{"compound": "Rb2PdI2Br4", "space_group": "I4/mmm, #139", "system": "neutral vacancy on the bromine sublattice (V(Br)), 36-site supercell", "method": "GGA-PBEsol", "net spin magnetisation per cell [Bohr magnetons]": 1, "largest atomic spin magnetic moment [Bohr magnetons]": 0.373}
{"compound": "sodium hexafluorobismuthate", "space_group": "R-3, #148", "system": "neutral fluorine self-interstitial (F(i)), 32-site supercell", "method": "r²SCAN", "net spin magnetisation per cell [Bohr magnetons]": 1, "largest atomic spin magnetic moment [Bohr magnetons]": 0.541}
{"compound": "Cu2CdSiS4", "space_group": "Pmn21", "system": "As substituting for S (site 1 of 3), 1 in 16", "method": "DFT-LDA", "remark": "doubtful", "net spin magnetisation per cell [Bohr magnetons]": 0.246, "largest atomic spin magnetic moment [Bohr magnetons]": 0.036}
{"compound": "ordered GaSe0.5S0.5", "system": "nitrogen on the sulfur site (N(S)) in a sheet, on 1 of 8 sublattice sites", "method": "r2SCAN+D4", "net spin magnetisation per cell [Bohr magnetons]": 1, "largest atomic spin magnetic moment [Bohr magnetons]": 0.434}
{"compound": "CaZrGeO5", "space_group": "P-1, #2", "system": "lutetium on the zirconium site (Lu(Zr)) (site 2 of 2), on 1 of 4 sublattice sites", "method": "MS0", "net spin magnetisation per cell [Bohr magnetons]": 1, "largest atomic spin magnetic moment [Bohr magnetons]": 0.275}
{"compound": "15R-ZnS", "space_group": "R3m", "system": "Sb substituting for Zn (site 2 of 5), 5% Sb", "method": "PBEsol+SOC", "net spin magnetisation per cell [Bohr magnetons]": 0.978, "largest atomic spin magnetic moment [Bohr magnetons]": 0.222, "largest orbital moment magnitude on any atom [Bohr magnetons]": 0.117}
{"compound": "LiCrBr4", "system": "neutral chromium-on-lithium antisite defect (Cr(Li)) in a sheet, 36-site supercell", "method": "HISS", "net spin magnetisation per cell [Bohr magnetons]": 23, "largest atomic spin magnetic moment [Bohr magnetons]": 3.724}
{"compound": "Rb2MgZn2Se4", "space_group": "C2/m", "system": "Cu substituting for Mg, 1 in 4", "method": "GGA-PBEsol", "net spin magnetisation per cell [Bohr magnetons]": 1, "largest atomic spin magnetic moment [Bohr magnetons]": 0.310}
{"compound": "SnGe3O8", "space_group": "C2/m", "system": "Fe substituting for Ge (site 2 of 2), 1 in 9", "method": "r²SCAN", "net spin magnetisation per cell [Bohr magnetons]": 4, "largest atomic spin magnetic moment [Bohr magnetons]": 3.255}
{"compound": "cubic magnesium germanide", "system": "phosphorus on the magnesium site (P(Mg)), on 1 of 16 sublattice sites", "method": "r2SCAN+rVV10", "remark": "doubtful", "net spin magnetisation per cell [Bohr magnetons]": 0.315, "largest atomic spin magnetic moment [Bohr magnetons]": 0.108}
{"compound": "CuZnP2O7", "space_group": "C2, #5", "system": "neutral copper-on-phosphorus antisite defect (Cu(P)), 33-site supercell", "method": "r²SCAN", "net spin magnetisation per cell [Bohr magnetons]": 3, "largest atomic spin magnetic moment [Bohr magnetons]": 0.952}
{"compound": "CdZnSSe", "space_group": "Pm, #6", "system": "bismuth on the sulfur site (Bi(S)) (site 1 of 4), x_Bi = 12.5%", "method": "DFT-LDA", "remark": "doubtful: the moment doesn't fit the electron count, so bands are partly filled on this k-mesh", "net spin magnetisation per cell [Bohr magnetons]": 0.574, "largest atomic spin magnetic moment [Bohr magnetons]": 0.117}